Within PBEsol+U, EuAg$_2$Zn$_2$ (space group I4/mmm) (lattice parameters set to CaAg$_2$Zn$_2$ values) is found to have a density of states within about 0.2 eV of the Fermi level of 0.492 states/eV per atom, a spin polarisation near the Fermi level of 5.76 % and a largest spin moment on one atom of 6.742 μB.

Within CAM-B3LYP, ordered CdS$_{0.8}$Te$_{0.2}$ (space group P3m1) (lattice parameters set to Hg$_5$S$_4$Te values) is found to have a computed smallest direct gap of 3.192 eV. Experiment gives CdS0.8Te0.2 (alloy, wurtzite, P63mc) an optical gap of 2.0 eV (film, direct allowed transition, optical transmission).

Within PBEsol, HfTaAg (space group P4/nmm) is found to have an elastic constant C33 of 202.6 GPa, an elastic constant C44 of 83.19 GPa, a Drude plasma energy (mean over directions) of 4.825 eV, a Drude plasma energy (in the basal plane) of 5.281 eV, a Drude plasma energy (along c) of 3.750 eV and a resistivity times mean free path, ρλ (mean over directions) of 9.830 10⁻¹⁶ Ω m².

Within PET-OMAD-S (machine-learned potential), Pt2AgAu5 (space group I4/mmm) (-1% uniaxial strain along [110]) (remark: without LO-TO splitting) is found to have a highest zone-center phonon frequency of 177 cm⁻¹.